Within DFT (r2SCAN), P42/nmc tetragonal ZrO₂, Ca on 3.12% of cation sites, compensating O vacancies on 1.56% of O sites (εxx = εyy = +1% referred to the polar phase's (111) plane, this phase's own lowest-energy orientation, one SQS realization, Zr₃₁CaO₆₃) (remark: the same calculation in r2SCAN+rVV10 missed its lab check) is found to have a mean static relative permittivity at constant strain of 55.8, an out-of-plane static dielectric constant (constant strain, fourfold axis ~55° from the surface normal) of 38.7, a smallest principal value of εr^S (static) of 19.6, an intermediate principal static dielectric constant (strain-clamped) of 51.4 and a largest eigenvalue of the static dielectric tensor at fixed strain of 96.4.
Within B2GP-PLYP-D3(BJ)//ωB97X-D3(BJ), gaseous AsHMe (name: hydrido(methyl)arsenic) (remark: not checked against measurements) is found to have a first vertical ionization energy of 8.56 eV, a vertical electron affinity of 0.76 eV, an adiabatic electron affinity of 0.83 eV and a first VDE of the corresponding monoanion of 0.83 eV.
A Ga atom (bonded to 4 O; 3.11 Å from the defect) at an O vacancy (charge 0; the missing O was bonded to 1 In and 2 Zn; nearest metals In at 1.7 Å, Zn at 1.7 Å, Zn at 2.9 Å, Ga at 3.1 Å and Ga at 3.3 Å) in InGaZnO₄ in a low-density amorphous state at 5.24 g/cm³ was studied in HSE06 on r2SCAN geometries (remark: such values missed their lab check; a learned potential made the glass), where its C_Q (e²qQ/h) of ⁷¹Ga equals -12.6 MHz.
An O atom (bonded to 2 In and 1 Zn; 3.93 Å from the defect) at an O vacancy (charge 0; the missing O was bonded to 1 In and 3 Zn; nearest metals Zn at 1.6 Å, Zn at 1.8 Å, In at 1.9 Å, Zn at 3.1 Å and Zn at 3.2 Å) in non-crystalline In-Zn oxide of metal composition In:Zn = 1:3 was studied in LAK on r2SCAN geometries (remark: such values missed their lab check; a learned potential made the glass; it may ionize in a larger cell), where its ¹⁷O quadrupole coupling C_Q (eQV_zz/h) equals 3.76 MHz.
Within HSE06-D3(BJ)//r2SCAN+rVV10, the reaction SnH4(g) + H* → SnH3* + H2(g) (exchange with a surface group; the two bonds swap partners) at a surface Ge atom on Ge(110) surface with H termination (in-plane supercell area 1.36 nm²) (remark: not checked against measurements; other bonds change too; the product isn't quite the equation's) is found to have a reverse barrier from the adsorbed products of 1.37 eV.
Within r2SCAN+rVV10, a C atom (in C8H10O2Ru; bonded to 3 C and Ru; one of 2 alike) of the adsorbed product of the step Ru(dmbd)(CO)3 → Ru(dmbd)(CO)2* + CO* (dmbd = 2,3-dimethylbutadiene) on clean Ta(110) (adsorbate coverage of 0.81 per nm²) (remark: the product may have lower forms) is found to have a shortest C–C bond of 1.43 Å, a d_max(C–C) of 1.50 Å, a r(C-Ru) of 2.18 Å and a height along the surface normal, measured from the adsorbate-free slab's topmost heavy atom of 4.2 Å.
heavily As-doped Si₃Ge (P-4m2) with 2.08% substitution on the Si sublattice (7.5×10²⁰ cm⁻³) (ordered alloy, periodic array of neutral dopants, site beside 2 Si and 2 Ge, at the undoped r2SCAN lattice, site symmetry mm2, no spin-orbit coupling) was studied in TASK on r2SCAN geometries (remark: the same calculation in HSE06 missed its lab check; another form is close in energy, and other methods may prefer it; the sampled k-points may miss some valleys), where its EF relative to the VB edge equals 1.182 eV, its electron optical mass equals 0.444 m_0 and its ħω_p equals 1.53 eV.
A hydroxyl's O at interstitial H (charge -1; with two electrons trapped on metals) in a-InGaZnO (In:Ga:Zn = 3:1:1) was studied in HSE06 ΔSCF on r2SCAN geometries (remark: a learned potential made the glass; most sites may ionize in a larger cell; most sites include a lasting rearrangement of the glass; most sites are probably less stable than at charge +1), where its site-to-site variation (1σ) in the O 1s core-level shift across 15 sites equals 0.39 eV.
Within r2SCAN + spin-orbit coupling + Boltzmann transport with a constant mean free path, Cu3Au-type LiAu₃ (at the r2SCAN equilibrium geometry) (remark: the same calculation in r2SCAN missed its lab check; the mean Hall coefficient's sign depends on the scattering that is assumed) is found to have an initial slope dρ_H/dB of the ordinary Hall resistivity at 295 K (negative if electron-like) of -0.040 ×10⁻¹⁰ m³/C.
Within rev-vdW-DF2, the dissociation of adsorbed CH₂CCH₂ into adsorbed CH₂CCH and H on Mo(111) (remark: this method missed its lab check) is found to have a transition-state energy relative to the adsorbed reactant of 0.25 eV and an apparent activation barrier, referenced to the gas-phase reactant of -2.39 eV.
Pca2₁ HfO₂ with 6.25% Gd on cation sites, compensated by vacancies on 1.56% of O sites (fully relaxed, single Hf₃₀Gd₂O₆₃ SQS) was studied in r2SCAN+rVV10 (remark: not checked against measurements; 4f levels left out), where its calculated band gap (counting any defect levels) equals 3.81 eV.
The reaction Mg* + 2 H(Me2amd)(g) → Mg vacancy holding 2 H + Mg(Me2amd)2(g) (Me2amd = N,N'-dimethylacetamidinate) at a top Mg atom (originally bonded to 5 O) on bare MgO(100) (1.41 nm² cell) was studied in rev-vdW-DF2//r2SCAN+rVV10 (remark: r2SCAN+rVV10 missed its lab check on which materials etch), where its total reaction energy per atom removed equals 1.59 eV.
Within ωB97M-V without VV10//ωB97X-D3(BJ), gaseous AlMe3(NMe3) (name: trimethyl(trimethylamine)aluminium) is found to have a dipole moment of 4.84 D.
Ni_5 cluster on the clean α-Al₂O₃(0001) surface (no reaction with the surface) was studied in r2SCAN+rVV10 (remark: this method missed its lab check; the flat form isn't level), where its energy of the heaped or upright form less the flat-lying form equals 0.94 eV.
Within transition-state theory on r2SCAN+rVV10, one Ar atom in porous organosilicate glass (SiCOH) with two methyl groups to three Si (modelled as Si27C18O45H54) (at one cell's bottleneck, centred 2.94 Å from the nearest atom of the undisturbed glass, closest contact Ar to H 2.98 Å) (remark: not checked against measurements; the glass is a bond-switching model; may be far too high, as there is hardly a barrier; uncertain by an order of magnitude or more; a real film may be far more permeable) is found to have a log₁₀ gas permeability in mol·m/(m²·s·Pa), that cell, dilute limit, 25 °C of -10.4, a log₁₀ gas permeability in mol·m/(m²·s·Pa), that cell, dilute limit, 200 °C of -11.0 and a log₁₀ gas permeability in mol·m/(m²·s·Pa), that cell, dilute limit, 400 °C of -11.3.
missing O atom with N added, near the boundary of amorphous Al₂O₃ on amorphous InGaZnO₄ (0.4 Å into the a-Al₂O₃ from interface 2) was studied in TASK (remark: one site in one model; a metastable level in HSE06; includes a wider rearrangement of the stack; the same calculation in HSE06 missed its lab check), where its (+3/+2) charge transition level above the VBM of amorphous InGaZnO₄ equals 0.92 eV, its (+2/+1) charge transition level above the VBM of amorphous InGaZnO₄ equals 0.48 eV and its (+1/0) charge transition level above the VBM of amorphous InGaZnO₄ equals 1.24 eV.
An I atom (bonded to 3 Ru of the surface) of reacted HI (split into I (on Ru) and H (on Ru)) on clean Ru(0001) (adsorbate coverage of 0.99 per nm²) was studied in RPBE ΔSCF on r2SCAN+rVV10 geometries (remark: not checked against measurements; other products may be lower), where its I 3d5/2 core-level shift (CLS) from I bound to H in gas-phase HI after conversion to the vacuum scale by adding the adsorbate-free surface's work function equals -2.70 eV.
Al(acac)(CH₃) adsorbed on Al/Sc-terminated Al₃Sc(111) (acac: acetylacetonate) was studied in rev-vdW-DF2 (remark: some starts fell apart, so it may be short-lived), where its shortest Al(adsorbate)–Al(surface) bond length equals 2.69 Å, its nearest-neighbour Al_ads–Sc_surf distance equals 3.08 Å, its nearest-neighbour O_ads–Sc_surf distance equals 2.19 Å, its nearest-neighbour O_ads–Al_surf distance equals 1.93 Å, its maximum Al-C bond length within the adsorbate equals 2.09 Å and its max. C-C bond length (adsorbate) equals 1.51 Å.
LuRh₃B₂ (P6/mmm) ((101̄1) single crystal, in-plane transport perpendicular to [1̄21̄0], fully diffuse surface scattering (p = 0)) was studied in r2SCAN + a Boltzmann size-effect model (remark: not checked against measurements; its bulk resistivity comes from a calculation that missed its lab check), where its ρ_film (5 nm, 295 K) equals 102 μΩ cm, its ρ_film (10 nm, 295 K) equals 84.2 μΩ cm and its ρ_film (20 nm, 295 K) equals 74.8 μΩ cm.
A surface Ni atom (bonded to 4 Si, and to S of the adsorbate; 0.2 Å above the adsorbate-free surface's top heavy atom) beside intact adsorbed EtSH on bare NiSi (010) substrate (Pnma axes, b < a, c) (adsorbate coverage of 0.89 per nm²) was studied in r2SCAN ΔSCF on r2SCAN+rVV10 geometries (remark: its lab check passed, but had no case like this; the thin slab distorts; the surface is metastable, as it has a lower form; its calibration, in a metal, may not carry over; at best metastable, as a reacted form is lower), where its binding energy Eb of the nickel 2p3/2 level with respect to the Fermi energy after calibration to one experimental line equals 853.08 eV.
H interstitial in amorphous In-Ga-Zn-O (In:Ga:Zn = 1:2:1) (number of atoms: 171, sample index: 2, Fermi level: CBM, reference: ½H₂) was studied in DD-PBE0 (remark: a learned potential made the glass; not checked against measurements; includes a lasting rearrangement of the glass), where its formation energy E_f at the most favorable site for OH with two neighboring trapped electrons at charge -1 equals -0.51 eV.
gaseous Ga2Br6 (from the crystal with space group P21/c, 2 formula units per primitive cell) was studied in rev-vdW-DF2, where its dipole moment equals 0.00 D and its average Ga-Br bond distance equals 2.385 Å.
Within PBE0-D3(BJ)/SMD//B3LYP-D4, the HF-assisted Si(NH₂)₃-NHSiH₃ + H2O reaction (aqueous Si–N cleavage, silicon nitride cluster model) (1 M etchant, 3 more waters treated explicitly, associative channel) (remark: this method missed its lab check; in ωB97M-V/SMD it lies below a neighboring minimum, so is no barrier from that side) is found to have a relative Gibbs energy of TS2 (2 H transfers, 25 °C, separated reactants = 0) of 9.6 kJ mol⁻¹.
the reaction (CH3)3CNH* → (CH3)3CN* + H* on Si-terminated TaSi2(10-12) was studied in harmonic transition-state theory on r2SCAN+rVV10//rev-vdW-DF2 (remark: the same calculation in rev-vdW-DF2 missed its lab check on barriers), where its base-10 logarithm of the forward reaction rate constant in s⁻¹ at 200 °C equals 1.2, its base-10 logarithm of the forward reaction rate constant in s⁻¹ at 300 °C equals 3.4, its base-10 logarithm of the forward reaction rate constant in s⁻¹ at 400 °C equals 4.9 and its common logarithm of the rate constant of the back reaction in s⁻¹ per site, at 300 °C and unit coverages equals 3.1.